DFT-HSE06 run on NaSrScCl6 in P-31c finished: calculated bandgap energy = 5.43 eV
DFT-HSE06 run on Au₃Er in Pmmn, No. 59 (remark: 4f levels left out) finished: calculated bandgap energy = 0.00 eV
DFT-r2SCAN run on SnCuYS₃ in Pnma, No. 62 finished: calculated bandgap energy = 1.28 eV
DFT-HSE06 run on Li3CrV2Se6 in C2/m finished: calculated bandgap energy = 0.82 eV
DFT-HSE06 run on Fe₈O₉ in P1̄, No. 2 finished: calculated bandgap energy = 1.83 eV
r2SCAN+rVV10 run on IrKH₂Cl₈ in P1̄, No. 2 finished: calculated bandgap energy = 0.23 eV
DFT-HSE06 run on Ba₃As₂ in R3̄c, No. 167 finished: calculated bandgap energy = 1.31 eV
DFT-HSE06 run on CoMgTl₂F₆ in Fm3̄m, No. 225 finished: calculated bandgap energy = 5.00 eV
DFT-HSE06 run on Sr₈AsP₃Br₄ in R3̄m, No. 166 finished: calculated bandgap energy = 2.15 eV
DFT-HSE06 run on NbCoRbSe₃ in P2₁/m, No. 11 finished: calculated bandgap energy = 1.05 eV
DFT-r2SCAN run on Ga₂Ag₃Sc₄ in C2/m, No. 12 finished: calculated bandgap energy = 0.00 eV
DFT-HSE06 run on GaInZnTe₃S in P1, No. 1 finished: calculated bandgap energy = 1.91 eV
r2SCAN+rVV10 run on Rb4Pm3HoS8 in R-3m (remark: 4f levels left out) finished: calculated bandgap energy = 2.52 eV
r2SCAN+rVV10 run on EuBa₃I₈ in I4/mmm, No. 139 finished: calculated bandgap energy = 1.42 eV
DFT-r2SCAN run on Y(OH)3 in R-3 finished: calculated bandgap energy = 5.52 eV
DFT-HSE06 run on Ti₂ZnBaO₆ in C2/c, No. 15 finished: calculated bandgap energy = 4.88 eV
DFT-HSE06 run on Ba₅As₂ in C2/c, No. 15 finished: calculated bandgap energy = 0.00 eV
DFT-HSE06 run on Ag₂Ba₅N₂ in C2/m, No. 12 finished: calculated bandgap energy = 0.00 eV
DFT-HSE06 run on CaO₄ in P2/m, No. 10 finished: calculated bandgap energy = 2.35 eV
DFT-HSE06 run on RbPH in P1, No. 1 finished: calculated bandgap energy = 2.65 eV
DFT-HSE06 run on double perovskite ReCa₃O₆ finished: calculated bandgap energy = 1.28 eV
GW (G₀W₀@r2SCAN) run on RbSr(CO3)F in P-6m2 finished: calculated bandgap energy = 7.59 eV
DFT-HSE06 run on Np₂UCs₂S₆ in C2/m, No. 12 finished: calculated bandgap energy = 1.51 eV
DFT-HSE06 run on VCeI₆ in P3̄1m, No. 162 finished: calculated bandgap energy = 0.55 eV
DFT-HSE06 run on Fr2CuBrCl3 in I4mm finished: calculated bandgap energy = 0.83 eV
DFT-HSE06 run on C₁₀H₁₅Cl₂N₃Zn in P1̄, No. 2 finished: calculated bandgap energy = 3.71 eV
DFT-r2SCAN run on ZrSc₃Li₃Se₈ in R3̄m, No. 166 finished: calculated bandgap energy = 1.20 eV
DFT-r2SCAN run on Zn₈V in I4/mmm, No. 139 finished: calculated bandgap energy = 0.00 eV
DFT-HSE06 run on PtPdK₂Br₆ in Fm3̄m, No. 225 finished: calculated bandgap energy = 0.00 eV
DFT-HSE06 run on NpBaCsO₄ in I4mm, No. 107 finished: calculated bandgap energy = 2.78 eV
DFT-r2SCAN run on Mg3Ag2Al in P4/mmm finished: calculated bandgap energy = 0.00 eV
DFT-HSE06 run on Eu3TcO6 in R-3 finished: calculated bandgap energy = 0.00 eV